With HSE, we obtain for Ca2PtPd in Fm-3m an E_f of -0.8 eV atom⁻¹.